Simulation summary

one Na atom on free-standing pristine monolayer GaSe, where it lands / r2SCAN+rVV10 (remark: the spin state depends on the k-mesh) / Hirshfeld magnetic moment of Na 0.08 Bohr magnetons / net magnetic moment (spin) 1 Bohr magnetons